Simulation summary

formula & system & method & remark & initial-state chemical shift of the In 1s binding energy from its mean in the defect-free film [eV] & initial-state indium 1s core-electron binding energy minus that of the same atom without the defect [eV] \\
\hline
low-density a-InGaZnO$_{4}$ (ρ = 5.53 g/cm³) & In atom (bonded to 5 O; to 6 O without the defect; 2.52 Å from the defect) at interstitial H (charge -1; as a hydroxyl; nearest metals Zn at 2.4 Å, In at 2.5 Å, In at 2.5 Å, In at 2.6 Å and Ga at 2.9 Å) & DFT-r2SCAN & not checked against measurements; a learned potential made the glass; it may ionize in a larger cell; metals trap two of the electrons, and in HSE06 such forms are almost never as stable as charge +1; without the cell's charged background, about 0.2 eV higher per unit of positive charge; with the core hole its sign may differ & 0.41 & -0.06 \\
amorphous 2:1:1 indium-gallium-zinc oxide & In atom (with a share of the trapped electrons; neighbours O at 2.07, 2.16 and 2.28 Å; nearest metal In at 3.08 Å; 2.8 Å from the defect) at an O vacancy holding one H (charge -1; as H on metal; the missing O was bonded to 3 In and 1 Zn; nearest metals Zn at 1.8 Å, In at 2.2 Å, In at 2.7 Å, In at 2.8 Å and In at 3.4 Å) & DFT-r2SCAN & not checked against measurements; a learned potential made the glass; it may ionize in a larger cell; metals trap two of the electrons, and in HSE06 such forms are almost never as stable as charge +1; without the cell's charged background, about 0.2 eV higher per unit of positive charge; with the core hole its sign may differ & 0.63 & 0.73 \\